First-principles data

CuMg₂TeO₆ in P1, neutral vacant magnesium site (6-fold site), 30-atom cell by r2SCAN (remark: doubtful) -> net spin magnetization integrated over the cell 3 μ_B
orthorhombic SrCuO$_{2}$ in #63, Mn-for-Cu substitution (Mn$_{Cu}$), 1 in 8 by HSE06 (remark: doubtful: it includes the strain energy of another functional's geometry) -> substitutional energy -5.1 eV
C15 NbCo$_{2}$ in #227, Sb-for-Nb substitution (Sb$_{Nb}$), 1 in 8 by WC -> DOS within ~0.4 eV of E$_{F}$ 1.481 states/eV per atom
ZrAuAl2 in P4/mmm by rVV10 -> DOS within ~0.4 eV of E$_{F}$ 0.405 states/eV per atom
rhombohedral Sr$_{3}$CoPtO$_{6}$ in #167, Ga-for-Pt substitution (Ga$_{Pt}$), 1 in 4 by HSE06 (remark: doubtful: it includes the strain energy of another functional's geometry) -> substitutional energy -1.8 eV
trigonal InAl$_{3}$As$_{3}$Sb in #156, (11$\bar{2}$0) slab, 6.2 Å film by r2SCAN -> ionisation energy 5.4 eV
tetragonal AgCuTl$_{2}$Cl$_{6}$ in #139, Pb-for-Tl substitution (Pb$_{Tl}$), 1 in 8 by r2SCAN -> DOS within ~0.4 eV of E$_{F}$ 0.272 states/eV per atom
monoclinic Hf$_{3}$Pt$_{2}$Se$_{10}$ in #12, I-for-Se substitution (I$_{Se}$) (site 5 of 5), 3.33% I by EV93 -> calculated largest spacing between adjacent energy levels near the Fermi level 0.277 eV, calculated E$_{LUMO}$ − E$_{HOMO}$ 0.000 eV
cubic Ti$_{3}$Cr$_{5}$ in #229 by MACE-MPA-0 (machine-learned potential) -> V/N 13 Å3/atom
tetragonal UMn$_{4}$P$_{2}$ in #136, (100) slab, 3.5 Å film by PBEsol (remark: doubtful) -> E$_{vac}$ − E$_{F}$ 4.6 eV
YPtZnAl2 in I4mm, (100) surface, 12.2 Å film by LDA -> DOS within ~0.2 eV of E$_{F}$ 0.694 states/eV per atom
monoclinic In$_{3}$Al$_{2}$N$_{3}$As$_{2}$ in #8, neutral interstitial Li (Li$_{i}$), 30-atom cell, from the pure elements by PET-OMat-S (machine-learned potential) -> defect formation energy -0.4 eV
monoclinic Sc$_{3}$In$_{3}$Ga$_{2}$N$_{8}$ in #12, neutral vacancy on the In sublattice (V$_{In}$) (site 2 of 2), 48-atom cell by r2SCAN -> average outward breathing displacement of the defect's nearest neighbours 0.077 Å, largest host-atom relaxation distance 0.392 Å
tetragonal Y$_{2}$AgSn in #123, neutral vacancy on the Sn sublattice (V$_{Sn}$), 32-atom cell by r²SCAN+SOC -> DOS within ~0.4 eV of E$_{F}$ 0.791 states/eV per atom
Fe2Al in P-3m1 by MEAM (force field) -> C44 45.20 GPa, Poisson's ratio (Hill) 0.311, polycrystalline P-wave velocity 5.865 km s⁻¹, S-wave velocity of the polycrystalline material 3.073 km s⁻¹, θ$_{D}$ from the mean sound velocity 442.5 K
hexagonal La$_{6}$InSn$_{2}$ in #189, (10$\bar{1}$0) slab, 7.5 Å film by PBEsol -> calculated band gap E$_{g}$ 0.0 eV
tetragonal La$_{2}$CdAs$_{4}$ in #115 by r²SCAN-L -> DOS within ~0.4 eV of E$_{F}$ 0.248 states/eV per atom
monoclinic In$_{3}$GaSe$_{4}$ in #8, Pb-for-In substitution (Pb$_{In}$) (site 3 of 3), 1 in 12 by HSE06+D3(BJ) (remark: doubtful) -> net spin magnetization integrated over the cell 0.000 μ_B, maximum local spin moment 0.000 μ_B
triclinic Ba$_{9}$LaAu$_{4}$Bi$_{2}$ in #1, close pair by PET-MAD-S 1.6 (machine-learned potential) -> defect pairing energy (negative when pairing is favourable) -0.429 eV
rhombohedral ScHf$_{2}$NbCo$_{8}$ in #160 by PBEsol -> DOS within ~0.4 eV of E$_{F}$ 1.291 states/eV per atom
tetragonal Cu$_{2}$P in #129, (101) slab, 12.2 Å film by r2SCAN -> surface energy per unit area 0.6 J/m2
orthorhombic Na$_{2}$UO$_{4}$ in #55, (100) slab, 8.5 Å film by HSE06 -> ionisation energy 6.7 eV
CaIrGa3 in I4mm, (100) surface, 4.2 Å film by HSE06 -> DOS within ~0.2 eV of E$_{F}$ 0.541 states/eV per atom
HfZrS2Se2 in C2/m, sheet, 3 layers by HSE03 (remark: doubtful: the result may have an error that comes from the set-up or the analysis) -> electron effective mass m* 0.43 mₑ